Simulation summary

At the r²SCAN+rVV10 level, a single Mn adatom on monolayer h-BN under 1.5% of biaxial tension (remark: this method missed its lab check on barriers; a barrier under about 0.01 eV isn't resolved; the search for paths was incomplete; a saddle lies slightly off the traced path) shows a lowest-barrier direction's hop activation energy of 0.001 eV.
According to rev-vdW-DF2, an individual tungsten atom adsorbed on Si(111) whose outermost atoms are each terminated by one fluorine atom (remark: the same calculation in r2SCAN+rVV10 missed its lab check on metal adatoms; the adatom is metastable, as it's lower once it enters or rearranges the surface; an idealized termination) has an energy of adsorption from the free atom (negative for stable adsorption) of -4.118 eV.
According to RPBE//rev-vdW-DF2, the reaction CH3OH* → CH3O* + H* on Mo(321) precovered with 2.7 CH2CHCH2 per nm² (1.11 nm² cell) (remark: any barrier to entering the layer is left out) has a saddle-point energy with respect to the gaseous reactant of 0.24 eV.
At the optB88-vdW on rev-vdW-DF2 geometries level, an ordered monolayer of the amine C12H27N (R-NH2 → RNH2*, R = dodecyl) on Ta-terminated (0001) face of θ-TaN (remark: this kind of calculation missed its lab check) shows a molecular areal density of lowest energy per molecule (candidates 3.84, 4.48 and 5.38) of 3.84 molecules/nm².